We ran r2SCAN on an O atom (bonded to 1 In and 2 Ga; 3.44 Å from the defect) at an O vacancy (charge 0; the missing O was bonded to 2 Ga and 1 Zn; nearest metals Zn at 1.5 Å, Ga at 1.5 Å, Ga at 2.6 Å, In at 3.3 Å and In at 3.8 Å) in amorphous InGaZnO4 of low density (5.24 g/cm³) (remark: not checked against measurements; a learned potential made the glass; includes a lasting rearrangement of the glass; with the core hole its sign may differ) and found that its initial-state oxygen 1s core-electron binding energy minus its mean value in the film without defects is 0.13 eV and its initial-state oxygen 1s core-electron binding energy minus that of the same atom without the defect is 0.05 eV.